{"compound": "LaRhBN", "space_group": "P4/nmm, #129", "method": "r2SCAN+rVV10", "formation enthalpy [eV/atom]": -1.28}
{"compound": "HgSbP", "space_group": "Cm, #8", "method": "r2SCAN-L", "remark": "doubtful: it includes the strain energy of another functional's geometry", "formation enthalpy [eV/atom]": 0.09}
{"compound": "IrRh2Al4", "space_group": "Cmmm, #65", "method": "rev-vdW-DF2", "formation enthalpy [eV/atom]": -0.88}
{"compound": "SrBrI", "space_group": "P4/nmm, #129", "method": "r2SCAN+D3(BJ)", "formation enthalpy [eV/atom]": -2.41}
{"compound": "YCu3P", "space_group": "I4mm, #107", "method": "GGA-PBEsol", "formation enthalpy [eV/atom]": -0.57}
{"compound": "CdAs2", "space_group": "I4122", "experiment": "formation enthalpy -17.5 kJ/mol (tetragonal, 298 K)", "method": "SCAN", "formation enthalpy [eV/atom]": -0.12}
{"compound": "Cu3VS4", "space_group": "P-43m, #215", "method": "TM", "formation enthalpy [eV/atom]": -0.42}
{"compound": "Li2ZnScInSe4S", "space_group": "Cm, #8", "method": "GGA-PBEsol", "formation enthalpy [eV/atom]": -1.05}